DFT (r2SCAN) gives W substituting for Ti (8-fold site) in Ti5Si3 (P63/mcm) (1 in 20) a lattice parameter along the a axis of 7.442 Å, a cell parameter along the c axis of 5.105 Å, an average bond length at the dopant site (8 nearest neighbors) of 2.597 Å and a relative change in volume per atom of -0.347 %. HSE06+D3 predicts that Mo3S3SeTe2 (Cm, #8) has a lattice parameter along the a axis of 5.655 Å, a lattice parameter b of 9.783 Å, a cell parameter along the c axis of 6.893 Å, a density ρ of 6.450 g/cc, a mean nearest-neighbour (NN) spacing of 2.465 Å and an angle between the a and c axes of the conventional cell of 104.1 deg. DFT (r2SCAN) gives the Se_P defect in LaRhP (P63/mmc, #194) (site fraction 1/8) a lattice parameter along the a axis of 4.152 Å, a cell parameter along the c axis of 8.338 Å, an average bond length at the dopant site (3 nearest neighbors) of 2.515 Å and a relative change in volume per atom of 0.668 %. DFT (PBEsol) predicts that CsSnGaF6 (P1) has a lattice parameter along the a axis of 5.661 Å, a lattice parameter b of 5.683 Å and a cell parameter along the c axis of 5.812 Å. DFT (r2SCAN) gives the N_O defect (site 6 of 8) in Hf2WTiO8 (Pm, #6) (site fraction 1/16) a lattice parameter along the a axis of 4.750 Å, a lattice parameter b of 3.142 Å, a cell parameter along the c axis of 9.489 Å, an average bond length at the dopant site (3 nearest neighbors) of 1.995 Å and a relative change in volume per atom of -0.003 %. DFT (r2SCAN) predicts that the Sb_S defect (site 1 of 2) in Ag2Al2S3Se (C2, #5) (site fraction 1/12) has a lattice parameter along the a axis of 12.20 Å, a lattice parameter b of 5.759 Å, a cell parameter along the c axis of 5.891 Å, an average bond length at the dopant site (4 nearest neighbors) of 2.659 Å and a relative change in volume per atom of 2.340 %. DFT (PBEsol) predicts that NdRh2B2C (I4/mmm, #139) has a lattice parameter along the a axis of 3.793 Å, a cell parameter along the c axis of 10.24 Å, a density ρ of 8.647 g/cc, a mean nearest-neighbour (NN) spacing of 1.921 Å and a minimum nearest-neighbour distance of 1.498 Å. DFT (r2SCAN) gives the Cd_Al defect in Pd3Ag2Al (C2/m, #12) (site fraction 1/6) a lattice parameter along the a axis of 4.226 Å, a lattice parameter b of 12.67 Å, a cell parameter along the c axis of 6.983 Å, an average bond length at the dopant site (12 nearest neighbors) of 2.819 Å and a relative change in volume per atom of 1.116 %. DFT (r2SCAN) gives Ga3Al2BAs6 (P1, #1) a lattice parameter along the a axis of 3.909 Å, a lattice parameter b of 6.794 Å and a cell parameter along the c axis of 10.34 Å. DFT (r2SCAN) gives Ta6CoC3S6 (C2/m) a lattice parameter along the a axis of 5.719 Å, a lattice parameter b of 9.904 Å and a cell parameter along the c axis of 8.687 Å. DFT (r2SCAN) predicts that SrNi2Sb2 (P4/nmm, #129) has a lattice parameter along the a axis of 4.497 Å, a cell parameter along the c axis of 10.21 Å, a density ρ of 7.213 g/cc, a mean nearest-neighbour (NN) spacing of 2.729 Å and a minimum nearest-neighbour distance of 2.573 Å. DFT (r2SCAN) predicts that Fe6BSi2 (P31m, #157) has a lattice parameter along the a axis of 6.158 Å and a cell parameter along the c axis of 2.929 Å. DFT (PBEsol) predicts that Fe2ZnAl (I4/mmm) has a lattice parameter along the a axis of 3.618 Å and a cell parameter along the c axis of 7.403 Å. DFT (r2SCAN) predicts that Pb substituting for As in filled skutterudite LaRu4As12 (Im-3) (1 in 24) has a lattice parameter along the a axis of 8.600 Å, an average bond length at the dopant site (4 nearest neighbors) of 2.705 Å and a relative change in volume per atom of 1.958 %. DFT (r2SCAN) gives In substituting for Ir in L12 TiIr3 (Pm-3m) (1 in 24) a lattice parameter along the a axis of 3.867 Å, an average bond length at the dopant site (12 nearest neighbors) of 2.798 Å and a relative change in volume per atom of 1.206 %. DFT (r2SCAN) gives In3Ga2Al3As8 (P222) a lattice parameter along the a axis of 5.824 Å, a lattice parameter b of 5.835 Å and a cell parameter along the c axis of 11.68 Å.